Simulation summary

| compound | symmetry | system | theory | result |
|---|---|---|---|---|
| Al7BN8 | Cm, No. 8 | Ir on the B site, an ordered alloy | hybrid DFT (HSE06) | closest iridium–nitrogen distance, charge state -4 2.20 Å; displacement of Ir from the lattice site in charge state -4 0.76 Å |
| Ta3N5 | Cmcm | Ir on Ta's site, on the 8f site with 6 N neighbours at a mean 2.09 Å | DD-RSH-CAM | closest iridium–nitrogen distance, charge state +3 1.96 Å; displacement of Ir from the lattice site in charge state +3 0.10 Å; closest iridium–nitrogen distance, charge state +2 1.98 Å; displacement of Ir from the lattice site in charge state +2 0.25 Å; closest iridium–nitrogen distance, charge state -1 2.02 Å; displacement of Ir from the lattice site in charge state -1 0.07 Å |